Calculated properties

Q: What does HSE give for the point defect Ta_i in α-Al2O3 (charge +2, spin 1/2, about Ci symmetry, nucleus: Ta with 6 O at 2.08 to 2.11 Å and 2 Al at 2.33 Å, part of the defect and with the most spin) (remark: transition-metal guests' couplings missed their lab check; this charge is never the stable one; much of the isotropic part may be the PAW potential's error; the PAW potential made test molecules' isotropic parts too large; the orbital term is left out, and may be large; the isotropic part lacks core polarization; in a test radical the isotropic part was over 25% off the all-electron value)?
A: The principal ¹⁸¹Ta HFCC (lowest in magnitude) is -443 MHz, the ¹⁸¹Ta hyperfine matrix eigenvalue with the middle absolute value is -479 MHz and the principal ¹⁸¹Ta hyperfine coupling constant (largest in magnitude) is -650 MHz.